tetragonal PbAu2F8 (I422, #97); r2SCAN meta-GGA; conduction-band density-of-states effective mass 3.4 m_e; conduction-band effective DOS at 300 K 1.5e+20 per cm³; energy of the next conduction band above the lowest one 0.00 eV; hole effective mass m_h* 2.4 m_e; hole density-of-states effective mass 3.2 m_e; effective valence band density of states (300 K) 1.5e+20 per cm³